Calculated properties

At the RPBE//r²SCAN+rVV10 level, the removal of one surface atom as ZnBr2(g) on HBr/a-InGaZnO4 (coverage 1.7 nm⁻², clean starting surface) (in-plane supercell area: 1.16 nm2) (remark: not checked against measurements; a rebuilt layer, which a real surface needn't reach; an upper bound; one patch of a glass that a learned potential made) shows a lowest-energy removal cost among the sites examined, any ligands taken off the surface of 1.82 eV.
According to RPBE, transgranular (lattice) diffusion of Ta in fcc Cu (remark: the same calculation in r2SCAN missed its lab check) has an energy of substitutional Ta above the most favourable Ta configuration there of 0.00 eV and an excess energy of the Ta_Cu–V_Cu defect complex over the most favorable Ta state there of 0.97 eV.
At the LAK on r²SCAN geometries level, an O atom (neighbours Zn at 1.93 Å (which has 3 O), Zn at 1.97 Å (4 O), Zn at 1.98 Å (3 O), Zn at 2.07 Å (4 O); 6.03 Å from the defect) at an O vacancy holding one H (charge 0; as H on metal; the missing O was bonded to 1 In, 1 Ga and 2 Zn; nearest metals Zn at 1.9 Å, Ga at 2.0 Å, In at 2.1 Å, Zn at 2.3 Å and Zn at 3.4 Å) in amorphous In-Ga-Zn-O (In:Ga:Zn = 1:1:2) (remark: a learned potential made the glass; it may ionize in a larger cell; this form is never the stable one in HSE06) shows an integrated s spin density within the atom's PAW sphere of 0.006 electrons and an atomic p spin population (PAW sphere) of 0.043 electrons.
At the r²SCAN+rVV10 level, a single Mo adatom on two layers of pseudomorphic Cu on Ru(0001) (remark: a lower site may have been missed; the adatom is metastable, as it's lower once it enters or rearranges the surface; functionals disagree on its spin; the added element's arrangement is assumed) shows a d_min(adatom–Cu) at the lowest-energy adsorption site of 2.46 Å, an adatom height at the lowest-energy site, relative to the outermost atom of the clean surface of 1.35 Å, a Bader charge at the preferred adsorption site of 0.42 e and an abs(ms) of the adatom from Hirshfeld partitioning, lowest-energy adsorption site of 3.60 Bohr magnetons.
At the LAK on r²SCAN geometries level, an In atom (neighbours O at 2.04, 2.08, 2.08 and 2.14 Å; nearest metal In at 3.24 Å; 4.4 Å from the defect) at an O vacancy (charge +1; the missing O was bonded to 1 In, 1 Ga and 2 Zn; nearest metals In at 1.8 Å, Zn at 2.2 Å, Zn at 2.6 Å, Ga at 3.0 Å and Ga at 3.6 Å) in amorphous In-Ga-Zn oxide (In:Ga:Zn = 3:1:2) (remark: not checked against measurements; a learned potential made the glass; the isotropic part lacks core polarization; this form is never the stable one in HSE06) shows an A_iso(¹¹⁵In) of 59.9 MHz, a smallest-magnitude principal value of the ¹¹⁵In hyperfine tensor of 57.9 MHz, a principal value of A(¹¹⁵In) with the second-largest magnitude of 58.4 MHz and a largest-magnitude principal value of the ¹¹⁵In hyperfine tensor of 63.3 MHz.
According to DFT-HSE06, a single oxygen vacancy with an added NH unit near the amorphous HfO2/amorphous InGa3Zn2O8 heterointerface (0.2 Å deep in a-HfO2, measured from interface 1) (remark: one site in one model; includes a wider rearrangement of the stack; a lower structure may be missing; not checked against measurements) has a binding energy with respect to the gas-phase NH radical (positive when bound) for EF at the conduction band edge of amorphous InGa3Zn2O8 of 2.66 eV.
At the RPBE//rev-vdW-DF2 level, the loss of one H atom from adsorbed NH2NH to the Mo(110) surface, leaving NHNH* and H* shows a transition-state energy relative to the adsorbed reactant of 1.10 eV.
At the DD-RSH-CAM level, calcium replacing silicon (Ca_Si) in ordered Ge0.25Si0.75 (P-4m2, No. 115) (ordered alloy, 2g site coordinated by 2 Si and 2 Ge, mean distance 2.38 Å) (remark: may be too deep; this method missed its lab check) shows an ε(0/-1) − Ev of 0.42 eV and an Ec − ε(0/-1) of 0.47 eV.
According to r²SCAN+rVV10, trimethylaluminium adsorbed on a full inhibitor layer of acetic acid (bound by AcOH + OH* → C2H3O2* + H2O; 5.4 per nm²) on non-crystalline Al2O3 with 7.2 surface OH groups per square nanometer (1.11 nm² periodic slab model) (remark: not checked against measurements; one patch of a glass that a learned potential made; the reference layer relaxed to a lower form; the slab has a lower form) has an adsorption energy for molecular (undissociated) adsorption, negative if favorable of -1.34 eV.
According to HSE06 + Boltzmann transport with a constant mean free path, ZrIrSn (P-62m, No. 189) (relaxed using the r2SCAN functional) (remark: not checked against measurements) has an orbital MR (B ⊥ I, Bλ = 100 T nm, three-axis average) of 0.60 %, an orbital MR (B ⊥ I, Bλ = 1000 T nm, three-axis average) of 42 %, an orbital LMR at B × MFP = 100 T nm (mean of three axes) of 0.19 % and an orbital LMR at B × MFP = 1000 T nm (mean of three axes) of 6.7 %.
At the RPBE//rev-vdW-DF2 level, the reaction Ta(HCl)(NH2)Cl2* → Ta(NH2)Cl2* + HCl* on N-terminated ε-TaN(10-11) (remark: a reactant or product has no intact minimum) shows a transition-state energy relative to the adsorbed reactant of 0.10 eV.
At the DFT-r2SCAN level, fluorine replacing oxygen (F_O) in alpha-quartz GeO2 (P3_121, No. 152) (charge state -1) shows a Bader charge of one Ge atom 1.4 Å from the defect center of 2.14 e, a Bader charge of one Ge atom 2.1 Å from the defect center of 1.76 e, a Bader charge of one O atom 2.5 Å from the defect center of -1.24 e, a Bader charge of one O atom 2.6 Å from the defect center of -1.26 e, a Bader charge of one O atom 2.8 Å from the defect center of -1.26 e and a Bader charge of one Ge atom 3.0 Å from the defect center of 2.51 e.
At the HSE06 + Boltzmann transport with a constant mean free path level, Chevrel phase LiMo6Se8 (R-3, No. 148) (relaxed using the r2SCAN functional) (remark: not checked against measurements) shows an orbital MR (B ⊥ I, Bλ = 100 T nm, three-axis average) of 1.2 %, an orbital MR (B ⊥ I, Bλ = 1000 T nm, three-axis average) of 37 %, an orbital LMR at B × MFP = 100 T nm (mean of three axes) of 0.65 % and an orbital LMR at B × MFP = 1000 T nm (mean of three axes) of 17 %.
At the ωB97X-D3(BJ) level, gaseous TaF4(SMe)⁺ (doublet, cation of: tetrafluoro(methanethiolato)tantalum) shows a centre-to-ligand Ta–F distance of 1.829 Å, a distance between the tantalum and sulfur atoms of 2.659 Å, a F-Ta-F bond angle (min.) of 98 °, a ∠(F–Ta–F)_max of 119 °, a minimum F-Ta-S angle of 81 ° and a widest angle at tantalum between Ta–F and Ta–S bonds of 180 °.
At the r²SCAN molecular dynamics level, a recoiling O atom in Si2N2O (sinoite structure, axes c < b < a, bonded to 2 Si, 200-atom cell at 0 K, kicked about 3° off the line of one of its bonds, away from that neighbour, 29° from pointing at a bonded neighbour, 99° from the c axis, on a line that passes 0.5 Å from the N atom 2.7 Å ahead, one trajectory after a recoil of 20.6 eV) shows a PKA displacement magnitude Δr(t = 2.85 fs) of 0.43 Å, a PKA displacement magnitude Δr(t = 4.31 fs) of 0.60 Å, a PKA displacement magnitude Δr(t = 5.92 fs) of 0.74 Å, a PKA displacement magnitude Δr(t = 9.08 fs) of 0.94 Å, a PKA displacement magnitude Δr(t = 12.65 fs) of 1.16 Å and a PKA displacement magnitude Δr(t = 19.11 fs) of 1.51 Å.
At the r²SCAN-D4//ωB97X-D3(BJ) level, the gas-phase dissociation TiClBr → TiBr + Cl (remark: not checked against measurements) shows a D_0 of 4.98 eV.